Simulation summary

Q: What does r²SCAN+rVV10 give for a Pr2USe5(001) slab in Pnma (Se termination above 3 Se) (remark: 4f moments left out)?
A: The atom-projected moment m of the U atoms closest to the surface is 1.92 μB.

Q: What does hybrid DFT (HSE06) give for Cl on Se's site next to interstitial H in zinc-blende ZnSe in F-43m?
A: The E_bind for Fermi level in the middle of the gap (positive if bound) is 0.04 eV, the E_bind for Fermi level at the conduction band minimum (positive if bound) is 1.05 eV and the E_bind for neutral defects (positive if bound) is 2.27 eV.

Q: What does hybrid DFT (HSE06) give for Y on Hf's site next to interstitial Li in monoclinic HfO2 in P21/c?
A: The (+/0) CTL above the VBM is 0.28 eV and the (+/0) CTL below the CBM is 5.40 eV.

Q: What does hybrid DFT (HSE06) give for a statistically disordered mixed crystal of InTaxNb1−xO4 (x = 0.35) in P2/c?
A: The calculated VBM–CBM gap is 4.91 eV.

Q: What does r²SCAN+rVV10 with HSE06 band edges give for an Ag-site vacancy in Ag2Al2Te3Se in C2 (in the growth that favours it most)?
A: The energy of formation for net charge 0 with the electron chemical potential at the VBM is 0.90 eV and the energy of formation for net charge -1 with the electron chemical potential at the VBM is 0.96 eV.

Q: What does DFT (r2SCAN) give for the (10-1) surface of Sr2CaWO6 in P21/c (ending in O over O, from the bulk band edges)?
A: The ionisation energy is 6.04 eV.

Q: What does r²SCAN with HSE06 band edges give for Mg on Li's site in LiSi2N3 in Cmc21 (in the growth that favours it most)?
A: The ΔHf (EF = E_VBM + Eg/2) is 0.31 eV.

Task: estimate the hybrid DFT (HSE06) result for Bi migration by the vacancy mechanism in SiC (4H, on Si's site, paired with a vacancy of Si, charge -2, unpaired electrons: 1) (remark: this method missed its lab check).
Answer: migration energy barrier Em within the (0 0 1) plane 3.43 eV

Task: estimate the hybrid DFT (HSE06) result for an YCuOSe(101) slab in P4/nmm (Se termination above CuO, from the bulk band edges).
Answer: EA 3.10 eV

Task: estimate the r²SCAN with HSE06 band edges result for a S-site vacancy in Cu2SiS3 in Cmc21 (site 8b at 0.16 0.18 0.38, in the growth that favours it most) (remark: further charges may be stable).
Answer: ΔHf (EF = E_VBM + Eg/2) 1.69 eV

Q: What does DFT (r2SCAN) give for a self-trapped hole (STH) in Ga4TiO8 in C2/m?
A: The self-trapping energy EST is 0.85 eV, the Et − Ev is 2.10 eV, the lattice distortion energy is 1.25 eV and the migration barrier is 0.34 eV.

Task: estimate the r²SCAN+rVV10 with HSE06 band edges result for a substitutional Sn impurity at the Sb site in RbSb2 in C2/m (site 4i at 0.1 0 0.61).
Answer: (0/−) CTL above the VBM 0.12 eV and (0/−) CTL below the CBM 0.77 eV

Q: What does hybrid DFT (HSE06) give for a Na-site vacancy in Na6CdCl8 in Fm-3m (remark: further charges may be stable)?
A: The (+/−) CTL above the VBM is 0.88 eV and the (+/−) CTL below the CBM is 4.72 eV.

Task: estimate the hybrid DFT (HSE06) result for the Be-F pair (Be_Ga–F_N) in hexagonal GaN.
Answer: total magnetization for charge state q = +1 0 μB and total magnetization for charge state q = -1 0 μB

Q: What does DFT (r2SCAN) give for an A15 V3Al(100) slab (half a layer of V termination above V2Al)?
A: The surface energy γ is 2.32 J m-2.

Task: estimate the r²SCAN+rVV10 result for the (001) surface of SrIrSi in P4/nmm (ending in Sr over Si).
Answer: out-of-plane displacement of outer strontium atoms (positive away from the slab centre) -0.04 angstrom